formula	symmetry	system	theory	remark	result
ordered Sn0.4Ge0.6S0.4Se0.6	R3m	-2.25% uniaxial strain along [0001], other dimensions held	DFT-LDA	doubtful: it relaxed to a cell whose proportions differ from the given one's by over 8%	energy relative to the unstrained structure 2.283 meV/atom; applied uniaxial stress (σ > 0 for tension) -1.530 GPa
CaAlNi4	F-43m	-	RPA@r2SCAN	-	ΔEf -0.20 eV per atom
RbK2NaBr4	P2/m	+1.5% biaxial strain in the (001) plane	r2SCAN+D3(BJ)-ATM	-	lowest zone-center optical phonon frequency (negative if imaginary) 38.43 cm⁻¹; ε∞ (isotropic average) 2.506; static refractive index n(0) averaged over directions 1.583
V2PdCu	P4/mmm	on the lattice of V2NiCu	DFT (r2SCAN)	-	mean nearest-neighbour distance 2.504 Å; average Pd-site bond length (12 nearest neighbors) 2.604 Å
ZnGa3Si4	Imm2	-	vdW-DF2	doubtful: it includes the strain energy of another functional's geometry	ΔEf 0.63 eV per atom
Hf5ZrO6	P-6	-	HISS	doubtful	calculated min. direct gap 0.305 eV
Zr2TaAuN	P4/mmm	-	DFT (r2SCAN)	-	average DOS within approximately ±0.2 eV of the Fermi level 0.482 states/eV per atom
Fe3CoMn2	P4/mmm	at 5 GPa	DFT (PBEsol)	doubtful	calculated band gap Eg 0.00 eV
Nb3Si5As	C2	-	DFT (PBEsol)	-	ΔEf -0.61 eV per atom
Sr2TaNbF14	Pm	-	HSEsol	-	calculated band gap Eg 6.87 eV
BaSr2Al2MoO9	P-3m1	-	DFT (PBEsol)	-	ΔEf -2.87 eV per atom
V2Ni3	I4/mmm	on the lattice of V2Pd3	DFT (PBEsol)	-	lowest zone-center optical phonon frequency (negative if imaginary) 85.81 cm⁻¹
Ag5In	P-62m	-	vdW-DF3-opt1	-	calculated band gap Eg 0.00 eV
LaPtAsF	P4/nmm	-	DFT (PBEsol)	-	V/N 17.5 Å3/atom
ZrMoN	P4/nmm	-	DFT (r2SCAN)	-	ρ0λ along c 12.95 10⁻¹⁶ Ω m²
KRhSe2	R-3m	-	DFT (PBEsol)	-	c13 36.21 GPa; c33 67.41 GPa; c44 29.33 GPa; isotropic Poisson ratio (VRH) 0.274; isotropic aggregate VP 4.214 km/s; transverse wave speed cT in a polycrystalline solid 2.350 km/s